Computed values

We ran DFT-LDA on As2 Mo2 P1 in Imm2, no. 44 (remark: doubtful: it includes the strain energy of another functional's geometry) and found that its energy of mixing from Mo2P3 and Mo2As3 in the P-6m2 structure is 32.19 meV/atom.